trigonal Co₄Ga₂Nb₃ in P-3m1
functional: DFT-r2SCAN
ωp: 2.10 eV
Fermi velocity vF (rms): 2.35 ×10⁵ m/s
ρλ: 28.3 ×10⁻¹⁶ Ω m²
ωp,min: 2.03 eV
maximum plasma frequency: 2.23 eV
resistivity × MFP along the best axis: 26.3 ×10⁻¹⁶ Ω m²

Sr2BiZrO6 in P21/c
functional: DFT-r2SCAN
ωp: 2.31 eV
Fermi velocity vF (rms): 3.27 ×10⁵ m/s
ρλ: 31.6 ×10⁻¹⁶ Ω m²
ωp,min: 2.29 eV
maximum plasma frequency: 2.33 eV
resistivity × MFP along the best axis: 30.7 ×10⁻¹⁶ Ω m²

Sc6PSe3S2 in C2/m
functional: DFT-r2SCAN
ωp: 3.31 eV
Fermi velocity vF (rms): 4.22 ×10⁵ m/s
ρλ: 20.5 ×10⁻¹⁶ Ω m²
ωp,min: 2.41 eV
maximum plasma frequency: 3.76 eV
resistivity × MFP along the best axis: 16.5 ×10⁻¹⁶ Ω m²

LaPd2In4 in Pnma
functional: DFT-r2SCAN
ωp: 3.89 eV
Fermi velocity vF (rms): 6.06 ×10⁵ m/s
ρλ: 20.6 ×10⁻¹⁶ Ω m²
ωp,min: 2.37 eV
maximum plasma frequency: 5.50 eV
resistivity × MFP along the best axis: 10.8 ×10⁻¹⁶ Ω m²

Sr2Au4Zn3Si in P-4m2
functional: DFT-r2SCAN
ωp: 4.26 eV
Fermi velocity vF (rms): 6.90 ×10⁵ m/s
ρλ: 20.0 ×10⁻¹⁶ Ω m²
ωp,min: 2.91 eV
maximum plasma frequency: 4.80 eV
resistivity × MFP along the best axis: 15.6 ×10⁻¹⁶ Ω m²

ScMg2Zr2 in I4/mmm
functional: DFT-r2SCAN
ωp: 3.03 eV
Fermi velocity vF (rms): 2.91 ×10⁵ m/s
ρλ: 17.8 ×10⁻¹⁶ Ω m²
ωp,min: 1.54 eV
maximum plasma frequency: 3.54 eV
resistivity × MFP along the best axis: 12.8 ×10⁻¹⁶ Ω m²

PdVSe5 in Cmcm
functional: r2SCAN+rVV10
ωp: 3.72 eV
Fermi velocity vF (rms): 7.14 ×10⁵ m/s
ρλ: 26.7 ×10⁻¹⁶ Ω m²
ωp,min: 0.61 eV
maximum plasma frequency: 4.80 eV
resistivity × MFP along the best axis: 17.3 ×10⁻¹⁶ Ω m²

cubic AuMn₄S₈ in F-43m
functional: DFT-r2SCAN
ωp: 1.92 eV
Fermi velocity vF (rms): 2.74 ×10⁵ m/s
ρλ: 39.0 ×10⁻¹⁶ Ω m²
transport spin polarization Pt: 100 %